Simulation summary

r²SCAN+rVV10 predicts that TaCl5 adsorbed on a full inhibitor layer of aniline (bound by aniline → C6H6N* + ½ H2; 1.9 per nm²) on bare Ru(0001) (1.57 nm² cell) (remark: the inhibitors move aside, over an unknown barrier) has a minimum interatomic distance between Ta of the adsorbed molecule and Ru of the substrate surface of 2.50 Å, a precursor Ta height above the top non-hydrogen atom of the undisturbed layer of 0.0 Å and a net Bader charge on the adsorbed molecule of -1.01 e.
scalar-relativistic CCSD(T) gives an isolated neutral P–Mo atom pair (lowest electronic state found, head-on collision, by centre-of-mass energy) (remark: not checked against measurements; less sure, as one determinant describes the pair poorly) a classical turning point at 100 eV of 1.019 Å.
r²SCAN+rVV10 gives the initially clean (0001) facet of α-phase Al2O3 with HCl adsorbed to a surface density of 15.3 × 10¹⁴ molecules/cm² (1.37 nm² cell) (remark: a rebuilt layer, which a real surface needn't reach) a Q_Bader (mean, before modification) of surface Al that ends up bonded to 1 added Cl of 2.60 e, an avg. Bader partial charge, surface Al carrying 1 added Cl, after modification of 2.58 e, a mean Al–O back-bond length before modification, for back bonds that stay intact, surface Al bonded to 1 of the added Cl of 1.916 Å and an average length of the unbroken Al–O back bonds after surface modification, for surface Al atoms with 1 added Cl attached of 1.838 Å.
rev-vdW-DF2 predicts that the bond scission of adsorbed BOH that gives OH* and B* on molybdenum (321) (remark: this method missed its lab check) has an activation energy from the adsorbed reactant of 0.65 eV.